TaRhAuMn (space group I4̄m2) | optB88-vdW | N(E) within ~0.4 eV of EF 0.667 states/eV per atom | largest single-site spin moment (m_max) 2.782 μB
Sn3SiGe3C3 (space group Cm) | HSE06 | N(E) within ~0.4 eV of EF 0.162 states/eV per atom
Ir₂CoNiGe₈ (space group I4/mmm) | HSE12s | N(E) within ~0.4 eV of EF 0.235 states/eV per atom | highest zone-center phonon frequency of the computed cell 251.7 cm⁻¹
HfTa₂Nb₂ (space group P1̄) | HISS | N(E) within ~0.4 eV of EF 0.978 states/eV per atom
LaAgCuZn₃ (space group Amm2) | PBEsol+D3(BJ) | N(E) within ~0.4 eV of EF 0.493 states/eV per atom
Sn₅GeSi₃C₃ (space group P31m) | PBEsol | N(E) within ~0.4 eV of EF 0.261 states/eV per atom | G_Hill 36.54 GPa | E_VRH 95.08 GPa | highest zone-center phonon frequency of the computed cell 539.1 cm⁻¹ | E_mix (ref. Ge₂SiC and Sn₂SiC, both P3m1) 55.23 meV atom⁻¹ | Poisson's ratio from the Hill-averaged bulk and shear moduli 0.301
BaAuAgGe₂ (space group F222) | HISS+SOC | N(E) within ~0.4 eV of EF 0.309 states/eV per atom
YMgB₄ (space group P6/mmm), superlattice, 2/2 stacking | HSE06 | N(E) within ~0.4 eV of EF 0.214 states/eV per atom
Si₆GeCSn₄ (space group C2), +1.2% (001) biaxial strain | PBEsol | N(E) within ~0.4 eV of EF 0.164 states/eV per atom | total energy per atom referenced to zero strain 2.338 meV atom⁻¹ | avg. in-plane stress (+ = tension) 1.365 GPa
rhenium diboride (space group P6₃/mmc) | HISS | N(E) within ~0.4 eV of EF 0.289 states/eV per atom
Ba₃Pt₃Al₂ZnIn₃ (space group Cm) | PBEsol | N(E) within ~0.4 eV of EF 0.584 states/eV per atom | highest zone-center phonon frequency of the computed cell 309.7 cm⁻¹ | E_mix (ref. BaPtZnIn and BaPtAlIn, both R3m) -3.754 meV atom⁻¹
SrZn₂Si₂N (space group Fmmm) | LDA | N(E) within ~0.4 eV of EF 0.210 states/eV per atom